First-principles data

When B_C in a sheet of LiCN4H2O (1 out of 4) is calculated with r²SCAN+D4, the electron affinity is 4.29 eV. When the (1 1 0) surface of InAgBaP2 (space group C2/m) (8.1 Å slab) is calculated with HSE12, the electron affinity is 2.18 eV. We ran HSE06 on a two-dimensional (2D) nanosheet of nickel(IV) oxide and found that its electron affinity is 6.65 eV. When a sheet of LaI3 (space group Cmcm) (1 layer) is calculated with LDA, the electron affinity is 4.19 eV. When a sheet of Sn5S2Se8 (space group C2/m) (2 layers) is calculated with BEEF-vdW, the electron affinity is 5.42 eV. When the (11-20) surface of PbFrCO3F (space group P-6m2) (13.5 Å slab) is calculated with HSE06, the electron affinity is 1.58 eV. When the (001) surface of TaTi2O6 (space group P42/mnm) (4.5 Å film) is calculated with PBEsol, the electron affinity is 3.46 eV. When a (100) film of K2CdSiTe4 (about 13 Å thick (on the ordered crystal's own axes), with Se for the outermost Te) is calculated with PBEsol, the electron affinity is 3.71 eV. When a thin film exposing the (10-11) face of PbLi2Na2Sb2 (thickness: approx. 8 Å, indexing: ordered cell, substitution: Ag for outermost Li) is calculated with PBEsol, the electron affinity is 3.60 eV. We ran r²SCAN+rVV10 on the (0 0 1) surface of zirconium(IV) pyrophosphate (space group Pnnm) (10.9 Å slab) and found that its electron affinity is 5.16 eV. We ran BEEF-vdW on the (010) surface of K2CuNbSe4 (space group Fddd) (13.4 Å film) and found that its electron affinity is 3.58 eV. When Va_Mo[0] (next to 1 S, 2 Se and 3 Te) in a sheet of Mo2SSeTe2 (supercell size: 36 atoms) is calculated with HSE06 (remark: doubtful), the electron affinity is 4.66 eV. When a thin film exposing the (001) face of CdNaRbO2 (roughly 7 angstroms thick, using the ordered phase's crystallographic axes) is calculated with PBEsol, the electron affinity is 2.36 eV. When the (0 1 0) surface of SrHOBr (space group C2/m) (10.6 Å slab) is calculated with HISS, the electron affinity is 1.31 eV. When the (1 1 0) surface of RuAsSe (space group P2_1/c) (8.2 Å slab) is calculated with r2SCAN, the electron affinity is 4.83 eV. We ran PBEsol on the (0 1 0) surface of SrH2PbO2Br2 (space group Cm) (4.0 Å slab) and found that its electron affinity is 2.55 eV.